At the DFT-LDA level, ScSiGeTaO8 (I-4m2) (remark: doubtful: it includes the strain energy of another functional's geometry) shows an enthalpy of mixing ΔH_mix from the I-4m2 end members ScSi2TaO8 and ScGe2TaO8 of 9.241 meV/atom.